First-principles data

Q: What does r2SCAN give for a missing Ge atom adjacent to O in an interstitial position (v<sub>Ge</sub>–O<sub>i</sub>) in zinc blende SiGe [F-43m] (an ordered alloy, charge 0, atom: Ge with 4 Si at 2.42 to 2.53 Å, 3.6 Å from the defect)?
A: The ground-state Bader charge of Ge is -0.24 e and the change in Ge Bader charge relative to the perfect crystal is 0.11 e.

Task: estimate the r2SCAN result for a free-standing 0.72 nm thick (100) film of AlNi [Pm-3m] (5 atomic planes, Al termination on each side, ordered O adsorption on the top surface at 6.1 atoms nm⁻²).
Answer: relaxed interlayer distance between layers 1 and 2 from the top 1.433 Å, relaxed interlayer distance between layers 2 and 3 from the top 1.444 Å and relaxed interlayer distance between layers 3 and 4 from the top 1.486 Å

Task: estimate the RPBE ΔSCF on r2SCAN+rVV10 geometries result for an F atom (in F5Mo; bonded to Mo, and to Si of the surface; one of 2 alike) of reacted MoF6 (split into F4Mo (on Ni and Si) and 2 × F (on Si)) on clean (010) face of orthorhombic NiSi (Pnma, shortest axis b) (at a coverage of 0.89/nm²) (remark: its lab check passed, but had no case like this; the thin slab distorts; the surface is metastable, as it has a lower form; other products may be lower).
Answer: fluorine 1s electron binding energy below the Fermi level after calibration against a single experimental peak 685.01 eV

Q: What does HSE06-D3(BJ)//r2SCAN+rVV10 give for the reaction Al* + 3 F* + 2 Zn(C2H5)2(g) → Al vacancy + AlF(C2H5)2(g) + 2 ZnF(C2H5)(g) at a top Al atom (originally bonded to 5 F) on AlF<sub>3</sub> in the amorphous phase (1.39 nm² supercell) (remark: r2SCAN+rVV10 missed its lab check on which materials etch; one site of one small amorphous model)?
A: The ΔE<sub>rxn</sub> per atom removed (overall reaction) is 5.24 eV.